1. C$_{2}$H$_{2}$_ads on nickel (111): rev-vdW-DF2 shortest C–Ni bond length between adsorbate and surface 1.95 angstrom, d(C–H) in the adsorbate 1.10 angstrom, d(C–C) in the adsorbate 1.40 angstrom